{"compound": "monoclinic PbSi6C3Ge4", "space_group": "Cm, monoclinic", "method": "SevenNet-0 (machine-learned potential)", "energy of formation [eV/atom]": 0.16}
{"compound": "trigonal Hf3S5Te", "space_group": "P3m1, trigonal", "method": "TM", "remark": "doubtful: it includes the strain energy of another functional's geometry", "energy of formation [eV/atom]": -1.53}
{"compound": "tetragonal Na2TlCl5", "space_group": "I4mm, tetragonal", "method": "HSE", "energy of formation [eV/atom]": -1.27}
{"compound": "tetragonal Ba2CuO2Cl2", "space_group": "I4/mmm, tetragonal", "method": "MACE-MPA-0 (machine-learned potential)", "energy of formation [eV/atom]": -2.16}
{"compound": "trigonal Ga3Al3P4N2", "space_group": "P3m1, trigonal", "method": "LDA", "remark": "doubtful: it includes the strain energy of another functional's geometry", "energy of formation [eV/atom]": -0.54}
{"compound": "tetragonal Li3MgW2Pd18", "space_group": "I4mm, tetragonal", "method": "SevenNet-0 (machine-learned potential)", "energy of formation [eV/atom]": -0.27}
{"compound": "Au2SnSb", "space_group": "P4/mmm", "method": "HSE", "energy of formation [eV/atom]": -0.03}
{"compound": "C18H10Cl2O2Te2", "space_group": "P-1", "method": "HSE06+D3(BJ)", "remark": "doubtful: it includes the strain energy of another functional's geometry", "energy of formation [eV/atom]": -0.05}
{"compound": "triclinic C12H4F4At2O2", "space_group": "P-1, triclinic", "method": "HSE06+D3(BJ)", "remark": "doubtful: it includes the strain energy of another functional's geometry", "energy of formation [eV/atom]": -0.34}
{"compound": "monoclinic Hf2Nb2B3", "space_group": "C2/m, monoclinic", "method": "r²SCAN", "energy of formation [eV/atom]": -0.50}
{"compound": "Ba3SrSn2O6", "space_group": "P-3m1", "method": "PBEsol+D3(BJ)", "remark": "doubtful: it includes the strain energy of another functional's geometry", "energy of formation [eV/atom]": -2.39}
{"compound": "tetragonal ZrCo3Al2", "space_group": "P4/mmm, tetragonal", "method": "RPA@PBEsol", "remark": "doubtful: it includes the strain energy of another functional's geometry", "energy of formation [eV/atom]": -0.36}